DFT results

Compound, Case, Method, Remark, Result
4H-SiC, "point defect Rh_C, 4H polytype, C k site, charge state -1, Rh relaxed off-site, free-carrier scattering neglected, defect concentration 1×10²⁰ cm⁻³", r²SCAN + T-matrix and Boltzmann transport, this method missed its lab check on dopants that give free carriers; the defect's scattering is probably a little low, "κL (⊥ c, 300 K) 148 W m-1 K-1; κph(300 K) along c 132 W m-1 K-1"
clean (111) surface of aluminum, "C atom (in CH3; bonded to 3 H, and to Al of the surface) of the adsorbed product of the step AlMe2(OiPr) → AlMe(OiPr)* + Me*, θ = 0.91 nm⁻²", PBEsol ΔSCF on r²SCAN+rVV10 geometries, "its lab check passed, but had no case like this; the product may have lower forms", BE(C 1s) relative to the Fermi edge with single-line experimental calibration 283.29 eV